Calculated properties

CuNiCo (Imm2, orthorhombic) / EAM (force field) / Hill shear modulus: 71.30 GPa / modulus of elasticity (Hill average): 186.5 GPa / VRH Poisson's ratio: 0.308 / isotropic aggregate VP: 5.373 km/s / transverse wave speed cT in a polycrystalline solid: 2.829 km/s / θD^el: 420.2 K
CuMgO2 (P3m1, trigonal) / MACE-MPA-0 (machine-learned potential) / Hill shear modulus: 28.77 GPa / modulus of elasticity (Hill average): 80.12 GPa / elastic stiffness constant C11: 180.5 GPa / elastic stiffness constant C12: 121.2 GPa / elastic stiffness constant C13: 95.03 GPa / elastic stiffness constant C33: 148.6 GPa
B2 SiCo / MACE-MPA-0 (machine-learned potential) (remark: doubtful: the cell is unstable against strain in DFT) / Hill shear modulus: 64.29 GPa / modulus of elasticity (Hill average): 178.4 GPa / elastic stiffness constant C11: 297.8 GPa / elastic stiffness constant C12: 246.4 GPa / elastic stiffness constant C44: 116.6 GPa / VRH Poisson's ratio: 0.387
Cd3HgS2Se2 (Pmm2, orthorhombic) / PET-MAD-S 1.6+D3(BJ) (machine-learned potential) / Hill shear modulus: 13.66 GPa / modulus of elasticity (Hill average): 37.87 GPa / VRH Poisson's ratio: 0.386 / isotropic aggregate VP: 3.541 km/s / transverse wave speed cT in a polycrystalline solid: 1.524 km/s / θD^el: 171.3 K
Ba3GeTe4 (Pm-3m, cubic) / MACE-MPA-0 (machine-learned potential) / Hill shear modulus: 16.55 GPa / modulus of elasticity (Hill average): 41.35 GPa / elastic stiffness constant C11: 72.50 GPa / elastic stiffness constant C12: 4.91 GPa / elastic stiffness constant C44: 9.81 GPa
MgZnO2 (P-4m2) / PBE / Hill shear modulus: 43.78 GPa / modulus of elasticity (Hill average): 117.2 GPa / elastic stiffness constant C11: 203.3 GPa / elastic stiffness constant C12: 58.54 GPa / elastic stiffness constant C13: 106.7 GPa
MnZn2Te3 (Imm2) / MACE-MPA-0 (machine-learned potential) (remark: not the ground state) / Hill shear modulus: 17.18 GPa / modulus of elasticity (Hill average): 45.17 GPa
SnTi2CaO6 (Fm-3m, cubic) / PBEsol / Hill shear modulus: 100.6 GPa / modulus of elasticity (Hill average): 256.5 GPa / elastic stiffness constant C11: 339.9 GPa / elastic stiffness constant C12: 115.7 GPa / elastic stiffness constant C44: 93.53 GPa